Li2Zn5As4 in P-42m; r2SCAN; bulk modulus B 64 GPa
MoSn15Ge8Si7As in P1; r2SCAN; crystal density 5.08 g/cm^3; formation energy ΔEcp relative to the most competing phases 224 meV per atom; cohesive energy of the solid 3.61 eV atom⁻¹
NaO2 in Cmcm; r2SCAN; maximum local magnetic moment 0.34 Bohr magnetons; magnetization 0.00 T; energy by which FM order is favored over the best competing order -5 meV per magnetic atom
Rb2Si3O7 in R-3m; HSE06; calculated E_gap 6.76 eV
MgBeAsN3 in Cc, Al on Be's site; the study of a defect in HSE06 (with r2SCAN's lattice and size correction); Al donor level below the conduction band minimum (HSE06) 1.17 eV; HSE06 acceptor ionisation energy of the defect, measured from the top of the valence band 3.74 eV; HSE06 energy separation between the deepest defect level and the nearest band edge 1.17 eV
Rb3AsSe4 in Pnma; r2SCAN; magnetic moment 0.00 Bohr magnetons per atom
GeTe2 in P21/c; r2SCAN+D4; exfoliation energy 13.7 meV/Å^2; exfoliation energy per unit area without the van der Waals term 5.5 meV/Å^2
Ca2Si3O8 in P-1; HSE06; mean atomic volume 17.6 Å³ per atom
Sr2ZrSnSi2O10 in P-1; r2SCAN; crystal density 4.72 g/cm^3; formation energy ΔEcp relative to the most competing phases 11 meV per atom; cohesive energy of the solid 6.23 eV atom⁻¹
Be8Ge8BiP15 in P1; r2SCAN; magnetic moment 0.00 Bohr magnetons per atom
(01-15)-oriented Ga2TeSe surface in R3m; r2SCAN+rVV10 (remark: may be polar); surface energy γ 0.59 J m⁻²
MnAuS2 in P-6m2, (11-20) surface; r2SCAN; surface energy γ 0.31 J m⁻²